DFT results

When a substitutional Hf impurity in diamond-cubic germanium (charge q = 0, off-site relaxation of Hf, quasi-interstitial beside the vacant site) is calculated with HSE06 (partly with r2SCAN force constants) + T-matrix (remark: not checked against measurements; rough, as its electronic state depends on the k-points), the lowest-lying phonon scattering resonance frequency, phase-shift derived, sharp or broad is 1.2 THz.
When B-site Cr in zinc-blende boron phosphide (charge state -1) is calculated with PBEsol (partly with r2SCAN force constants) + T-matrix (remark: not checked against measurements; from a small supercell, whose images affect the defect strongly), the lowest-lying phonon scattering resonance frequency, phase-shift derived, sharp or broad is 4.9 THz.
We ran PBEsol (partly with r2SCAN force constants) + T-matrix on Si-site As in β-silicon nitride (relaxed off-site As, interstitial–vacancy-like configuration, defect charge -3) (remark: not checked against measurements; the defect's scattering is probably a little low; a charged defect's resonance can depend on the cell's size; this method makes the pure crystal's conductivity far too high) and found that its lowest-lying phonon scattering resonance frequency, phase-shift derived, sharp or broad is 2.7 THz.
We ran HSE06 (partly with r2SCAN force constants) + T-matrix on In-site P in hexagonal indium nitride (charge state +2) (remark: not checked against measurements; the defect's scattering is probably a little low; a charged defect's resonance can depend on the cell's size) and found that its lowest-lying phonon scattering resonance frequency, phase-shift derived, sharp or broad is 3.8 THz.